Computed values

With r2SCAN on HSE06 geometries, we obtain for the oxygen-tin pair (O_{As}–Sn_{Ga}) in cubic GaAs (charge +1, spin 1/2, about C3v symmetry, nucleus: As with 3 Ga at 2.46 to 2.47 Å and 1 Sn at 2.61 Å, 2.61 Å from the atom with the most spin, mean of 3 alike) (remark: this charge is never the stable one; the isotropic part lacks core polarization; in a test radical the isotropic part was over 25% off the all-electron value) a ⁷⁵As isotropic hyperfine coupling constant a_iso of 20.8 MHz and an axial component T of the As-75 hyperfine tensor (A∥ = a_iso + 2T) of 31.0 MHz.